DFT results

With DFT (r2SCAN), we obtain for the neutral Al vacancy (next to 8 Al, 2 Cu and 2 Ti) in Al9CuAgTi in P4mm, no. 99 (24 atoms per supercell, pure elements as reference) a formation energy of 1.3 eV.

Calculations on the neutral Sn vacancy (site 4 of 4) in Sn4SiGe3 in Pmm2, no. 25 (32 atoms per supercell, pure elements as reference) with rev-vdW-DF2 (remark: doubtful: it includes the strain energy of another functional's geometry) yield a formation energy of 0.1 eV.

Calculations on the neutral Fe vacancy in NiPdFe in I4mm, no. 107 (27 atoms per supercell, pure elements as reference) with PET-OMat-S (machine-learned potential) yield a formation energy of 1.6 eV.

Calculations on a neutral He interstitial defect in RuLiF6 in P312, no. 149 (24 atoms per supercell, pure elements as reference) with hybrid DFT (HSE06) (remark: doubtful: it includes the strain energy of another functional's geometry) yield a formation energy of 0.7 eV.

Calculations on the neutral Ta vacancy (next to 2 Ta and 6 W) in MoW3Ta3 in R3m, no. 160 (28 atoms per supercell, pure elements as reference) with DFT (r2SCAN) yield a formation energy of 4.0 eV.

Calculations on neutral antisite Sb on the Pd sublattice (6-fold site) in Pd6BaSb4 in P-6m2, no. 187 (33 atoms per supercell, pure elements as reference) with DFT-PBEsol yield a formation energy of 1.4 eV.

With DFT (r2SCAN), we obtain for the neutral Ga vacancy (site 6 of 6) in AlGa6As4Sb3 in Cm, no. 8 (42 atoms per supercell, pure elements as reference) (remark: doubtful: it includes the strain energy of another functional's geometry) a formation energy of 2.9 eV.

Calculations on the neutral Ni vacancy in GaNi2V in P6_3/mmc, no. 194 (32 atoms per supercell, pure elements as reference) with BEEF-vdW (remark: doubtful: it includes the strain energy of another functional's geometry) yield a formation energy of 0.9 eV.